First-principles data

crystal & symmetry & system & method & remark & mean Fermi velocity [×10⁵ m/s] \\
\hline
Th3P4-type La$_{3}$Te$_{4}$ & - & DFT-r2SCAN optimised crystal structure & HSE06 & without dispersion, so weakly bound layers or chains may lie too far apart & 3.17 \\
cubic Ni$_{6}$Lu$_{3}$Si$_{2}$ & Im$\bar{3}$m & DFT-r2SCAN optimised crystal structure & r²SCAN + spin-orbit coupling & - & 2.26 \\
tetragonal Pb$_{2}$Rh & I4/mcm & DFT-r2SCAN optimised crystal structure & LAK & - & 6.59 \\
orthorhombic Rh$_{2}$Ta & Pnma & r²SCAN geometry, b < a < c setting & PBEsol & - & 3.36 \\
delta′-niobium nitride & - & DFT-r2SCAN optimised crystal structure & LAK & - & 4.83 \\
tetragonal Pb$_{2}$Mg$_{2}$Ba & P4/nmm & DFT-r2SCAN optimised crystal structure & r²SCAN + spin-orbit coupling & - & 8.48 \\
hcp zinc & - & DFT-r2SCAN optimised crystal structure & HSE06 & - & 17.7 \\
cubic SnRh & P2$_{1}$3 & DFT-r2SCAN optimised crystal structure & LAK & - & 3.33 \\
tetragonal In$_{2}$Sr$_{4}$N & I4$_{1}$/amd & DFT-r2SCAN optimised crystal structure & LAK & - & 3.69 \\
orthorhombic AlPtLa & Pnma & r²SCAN geometry, b < a < c setting & PBEsol & - & 3.78 \\
Na2Li5Sn4 & R-3m & r2SCAN structure & r²SCAN + spin-orbit coupling & - & 6.21 \\
tetragonal CuZrGeAs & P4/nmm & DFT-r2SCAN optimised crystal structure & r2SCAN & - & 7.27 \\
hexagonal Rh$_{7}$B$_{3}$ & P6$_{3}$mc & DFT-r2SCAN optimised crystal structure & HSE06 & - & 2.36 \\
tetragonal Hg$_{2}$Sr$_{3}$ & P4/mbm & DFT-r2SCAN optimised crystal structure & PBEsol & a lower, magnetic state may exist & 3.81 \\
cubic AuLi$_{2}$Sb & F$\bar{4}$3m & DFT-r2SCAN optimised crystal structure & HSE06 & its Fermi surface is small, so slight doping could change this greatly; the lattice has imaginary phonons at 295 K in one or more functionals & 4.21 \\
orthorhombic Sc$_{3}$P & Pnma & r2SCAN cell and atomic positions, with b > a > c & r2SCAN & - & 1.58 \\